First-principles data

Crystal, Space group, Case, Functional, Remark, Result
bare GaSb(110), -, "etch step *SbH2 + *SbH → *Sb + SbH3(g) (SbH3 forming from SbH2 and a neighbouring SbH; once the site has reacted with 3 HCl), 1.58 nm² cell", r2SCAN+rVV10, not checked against measurements; other bonds change too; the initial surface may have a lower form, "reaction energy to separated products 1.76 eV; reaction energy (to the separated products, at the best site found) 0.90 eV; reaction energy to the adsorbed products, before desorption 1.14 eV"
ruthenium, "P6_3/mmc, #194", "F-N pair (F off-centre on a vacant Ru site and interstitial N), supercell, N_sites = 96", RPBE on rescaled r2SCAN geometries, "not checked against measurements; may include binding to the vacancy beside F; the interaction reaches far, so further shells and periodic images may matter; only an order of magnitude, with no vibrational entropy", "common logarithm of the equilibrium pair formation constant at 100 °C (pairs over the product of unbound solutes, each normalised per host atom, at infinite dilution) 16.8; common logarithm of the equilibrium pair formation constant at 400 °C (pairs over the product of unbound solutes, each normalised per host atom, at infinite dilution) 9.6"
amorphous SiO2 with a surface OH concentration of 4.1 per nm², -, "reaction O-H* + O-POCl2* → (O)2POCl* + HCl (later ligand exchange; following O-H* + POCl3 → O-POCl2* + HCl; the grafted P is bonded to one O of the surface), 1.45 nm² simulation cell", HSE06-D3(BJ)//r2SCAN+rVV10, not checked against measurements; one patch of a glass that a learned potential made, "reaction energy to the separated products 0.31 eV; reaction energy to the separated products at the best site found 0.20 eV; reaction energy to the adsorbed products, before desorption 0.04 eV; energy required to desorb the gaseous product 0.27 eV"
fluorinated monoclinic HfO2(-111) with a surface F density of 18.3 × 10¹⁴ cm⁻², -, "surface Hf atom (bonded to 3 O and 4 F, and to O of the adsorbate; 2.1 Å below the adsorbate-free surface's top heavy atom) beside intact adsorbed CoCp(CO)2, θ = 0.76 nm⁻²", r2SCAN ΔSCF on r2SCAN+rVV10 geometries, "its lab check passed, but had no case like this; the surface is metastable, as it has a lower form; its calibration, in a metal, may not carry over; a bond of the surface opens; less sure, as electrons probably drifted into a level that the hole pulls down; less sure for a transition metal in a compound", BE(Hf 4f7/2) relative to E_vac of the surface prior to adsorption (single-line experimental calibration) 24.43 eV
β-Ga2O3(010) with 5.8 terminal (μ1) OH and 5.8 bridging OH per nm², -, "reaction O-H* + SiH3(NiPr2) → O-SiH3* + HNiPr2 (first ligand exchange), computational cell spanning 1.37 nm^2", transition-state theory on rev-vdW-DF2//r2SCAN+rVV10, r2SCAN+rVV10 missed its lab check on barriers; other bonds change too, common logarithm of the rate coefficient in s⁻¹ for reaction from the adsorbed state at T = 100 °C 6.4; common logarithm of the rate coefficient in s⁻¹ for reaction from the adsorbed state at T = 200 °C 7.5; common logarithm of the rate coefficient in s⁻¹ for reaction from the adsorbed state at T = 300 °C 8.1; common logarithm of the rate coefficient in s⁻¹ for reaction from the adsorbed state at T = 400 °C 8.6
disilicon dinitride oxide, -, "recoiling Si atom, sinoite structure (c < b < a), 3 N and 1 O neighbours, 200-atom cell, 0 K, knock-on about 3° from [100], 59° from a bonded-neighbour direction, line of flight 1.5 Å from the N atom 0.9 Å ahead, one 51.4 eV recoil event", PBEsol on r2SCAN geometries, not checked against measurements, trajectory's peak potential energy above that of the defect-free crystal 36.03 eV
O vacancy plus H close to the interface between orthorhombic-phase Hf0.5Zr0.5O2(100) and amorphous SiO2, -, "1.8 Å from interface 2, on the orthorhombic Hf0.5Zr0.5O2 side", TASK, one site in one model; a metastable level in HSE06; the passivant doesn't stay bonded at the defect; its depth differs with its charge; the same calculation in HSE06 missed its lab check, thermodynamic transition level (+3/+2) with respect to the valence band maximum of orthorhombic Hf0.5Zr0.5O2 3.17 eV; thermodynamic transition level (+2/+1) with respect to the valence band maximum of orthorhombic Hf0.5Zr0.5O2 1.83 eV
H-elimination step cyclo[CH(CH3)CH2CH2CH2CH2]* → cyclo[C(CH3)CH2CH2CH2CH2]* + H* on an Ir(100) slab, -, -, RPBE//rev-vdW-DF2, not checked against measurements, reaction energy at infinite separation of the adsorbed species 0.14 eV
"bare tetragonal SrTiO3(001), TiO2-ended", -, "ordered monolayer of the thiol C8H18S (R-SH → RS* + H*, R = octyl, H* on a surface anion), coverage 4.95 molecules nm⁻², 3 per surface cell", rev-vdW-DF2, "protons moved, so the layer isn't quite the equation's product", no. of gauche bonds in tails 0 per cell; average number of bonds to the surface 1 per molecule; average S–Ti bond length (molecule–surface) 2.47 Å
(2×1)-reconstructed Si0.5Ge0.5(100) surface with every dimer atom capped by a single Cl, -, "one impact of a neutral 25 eV Kr atom, normal incidence at 0 K, aimed 0.1 Å off the highest Si, the path missing an Cl 1.9 Å above the top by 0.64 Å and a top-level Si by 0.10 Å", r2SCAN molecular dynamics, "one trajectory, not a mean", max. recoil energy (target Cl atoms) 13.83 eV
Rh(acac)(CO)2* → Rh(CO)2* + acac* step on rhodium (111) precovered with 15.9 Zn per nm², -, "1.57 nm² cell, acac: acetylacetonate", r2SCAN+rVV10//rev-vdW-DF2, the same calculation in rev-vdW-DF2 missed its lab check on clean surfaces' barriers; the saddle is mainly another motion than the bond's breaking; the slab's lower magnetic state isn't used; it binds differently on the clean surface, "change in transition-state energy from the clean surface, with both energies relative to the gas 1.89 eV"
C(100)-(2×1):H diamond with one H per dimer C, -, "etch step (*C)2(*CH)CH + HCl(g) → (*C)2(*CH)CCl + H2(g) (HCl replacing H), lateral cell size: 1.01 nm²", HSE06-D3(BJ)//r2SCAN+rVV10 with a CCSD(T) cluster correction, r2SCAN+rVV10 missed its lab check on barriers, "activation energy from the adsorbed state 3.86 eV; saddle-point energy relative to the separated-reactant asymptote 3.72 eV; E(TS) − E(adsorbed products) 3.15 eV; maximum energy increase from any state to any later state along the reaction path, counting desorption 3.86 eV"
β-silicon nitride, -, "Rh in an interstitial position (Rh_i), charge +2, spin 1/2, about Ci symmetry, nucleus: Si with 4 N at 1.70 to 1.78 Å, 2.84 Å from the atom with the most spin, mean of 2 alike", DFT-HSE06, the isotropic part lacks core polarization, isotropic hyperfine constant a(²⁹Si) 2.96 MHz; anisotropic ²⁹Si hyperfine constant b (A∥ = a + 2b) -0.56 MHz
tantalum hemicarbide, "P-3m1, #164", "migration of the Cl interstitial, Cl replacing C at rest, the C atom expelled, fastest in-plane direction of (001), 1 bar HCl + 1 bar H2, ideal dilute solution, no compound phase", PBEsol + harmonic transition-state theory on rescaled r2SCAN geometries and vibrations, "not checked against measurements; the lowest interstitial has a host atom off its site, which may take a high barrier to reach; in the undisturbed crystal it would dissolve less, bind to vacancies more strongly and perhaps move faster; one saddle of the network is mostly a move of host atoms, with an assumed prefactor; one hop wasn't confirmed by a DFT saddle, so a barrier may be higher; reaching this path from the most stable site may cost more", log10 permeability in atoms/(m·s) at 100 °C -81.6; log10 permeability in atoms/(m·s) at 400 °C -37.8; log10 permeability in atoms/(m·s) at 800 °C -17.5
amorphous In-Ga-Zn-O (In:Ga:Zn = 5:1:3), -, "In atom (bonded to 5 O; to 6 O without the defect; 2.34 Å from the defect) at an O vacancy (charge 0; the missing O was bonded to 2 In and 2 Zn; nearest metals Zn at 1.6 Å, Zn at 1.7 Å, In at 2.0 Å, In at 2.3 Å and Ga at 3.3 Å)", DFT-r2SCAN, not checked against measurements; a learned potential made the glass; the structure isn't a minimum in HSE06; with the core hole its sign may differ, "ΔEB(In 1s, initial state) with respect to the pristine-film In average 0.43 eV; initial-state chemical shift of the In 1s XPS binding energy from the same atom's defect-free value 0.30 eV"
alpha-alumina, "R-3c, #167", "substitutional Ir impurity at the Al site (IrAl), charge -3, spin 1/2, about C1 symmetry, nucleus: Al with 3 O at 1.79 to 1.81 Å, 2.34 Å from the atom with the most spin", PBEsol on HSE06 geometries, "this charge is never the stable one; the sign means little, as η is near 1", e²qQ/h of ²⁷Al 4.79 MHz
amorphous Ga-Zn-O with Ga:Zn = 5:1, -, "O atom (bonded to 2 Ga and 1 Zn; 2.79 Å from the defect) at an O vacancy (charge 0; the missing O was bonded to 3 Ga; nearest metals Ga at 1.3 Å, Ga at 1.4 Å, Ga at 3.0 Å, Ga at 3.2 Å and Ga at 3.5 Å)", DFT-r2SCAN, not checked against measurements; a learned potential made the glass; includes a lasting rearrangement of the glass; with the core hole its sign may differ, "ΔEB(O 1s, initial state) with respect to the pristine-film O average -0.48 eV; initial-state chemical shift of the O 1s XPS binding energy from the same atom's defect-free value -0.09 eV"
interstitial Si near the interface of SiO2 on Si(001) (model 3), -, "4.2 Å into the amorphous SiO2 from interface 1, bonded to 4 O at charge +2, bonded to 3 O + 1 Si at charge 0", DFT-r2SCAN, one site in one model; the defect moves or rebonds away from this site; the same calculation in HSE06 missed its lab check, effective correlation energy U for defect charge q = +1 1.02 eV
an adlayer of atomic Al on Al-terminated D023-ZrAl3(110), -, 1.47 nm² cell, RPBE//rev-vdW-DF2, not checked against measurements; lies above a mixture of thinner and denser layers in rev-vdW-DF2, "E_f per adsorbate at 4.1 nm⁻² (average, referenced to bulk Al) 0.09 eV; E_f per adsorbate at 6.1 nm⁻² (average, referenced to bulk Al) 0.11 eV; E_f per adsorbate at 8.2 nm⁻² (average, referenced to bulk Al) 0.08 eV; E_f per adsorbate at 10.2 nm⁻² (average, referenced to bulk Al) 0.06 eV; E_f per adsorbate at 12.2 nm⁻² (average, referenced to bulk Al) 0.04 eV; E_f per adsorbate at 14.3 nm⁻² (average, referenced to bulk Al) 0.05 eV"
the reaction PtCl2(CO)2* → PtCl2(CO)* + CO* on Si-terminated PtSi(011) (axes b < a < c) precovered with 5.7 Cl per nm², -, 1.58 nm² cell, optB88-vdW//rev-vdW-DF2, "the same calculation in rev-vdW-DF2 missed its lab check on clean surfaces' barriers; the saddle has no imaginary mode on a rigid slab; the surface itself rearranges; the layer rearranges into a higher form than its reference, and a lower one may exist; it binds differently on the clean surface; the clean surface's value is doubtful", "change in transition-state energy from the clean surface, with both energies relative to the gas 2.27 eV"
the reactant complex of the gas-phase protolysis PtF6 + CH3OH → Pt(CH3O)F5 + HF, -, triplet, ωB97X-D3(BJ), -, Pt–F separation for the bond that undergoes scission in the reaction 2.04 Å; Mayer bond order of the Pt–F bond broken in the reaction 0.41; H–O separation for the bond that undergoes scission in the reaction 1.26 Å; Mayer bond order of the H–O bond broken in the reaction 0.45; r_Pt–O (bond formed during the reaction) 3.70 Å; Mayer bond order for the platinum–oxygen bond established in the course of the reaction 0.00
monoclinic zirconia, "P2_1/c, #14", "substitutional Pb impurity at the Zr site (PbZr), total spin moment of 0 μB in the 0 charge state and 1 μB in the -1 charge state", DFT-HSE06, "one charge is never the lowest (negative U); the host also self-traps holes; such barriers missed their lab check, and real ones can be far lower", "classical hole-capture energy barrier from the crossing of the configuration-coordinate curves, initial charge -1 1.22 eV; Marcus-theory energy barrier to hole capture, initial charge -1 0.97 eV"
"GaN (wurtzite), Sr content 12.5% and Zr content 12.5% of cation sites", -, "stress-free, single Ga36Sr6Zr6N48 special quasirandom structure, lowest-barrier path found without constraints for polarization reversal in 48 formula units", r2SCAN+rVV10, -, volume per cation site at the transition state 25.93 Å3; axial ratio c/a at the transition state 1.593; calculated band gap Eg (at the transition state) 1.34 eV
reaction NH* + O* → OH* + N* on Si-terminated CoSi2(111) precovered with 9.9 N per nm², -, periodic surface cell of 1.12 square nanometres, harmonic transition-state theory on RPBE//rev-vdW-DF2, "the surface itself rearranges; the layer rearranges into a higher form than its reference, and a lower one may exist; the program warned about an electronic state; may include a further rebuilding of the surface", log10 of the backward rate constant in site⁻¹ s⁻¹ at 300 °C and unit coverages 9.0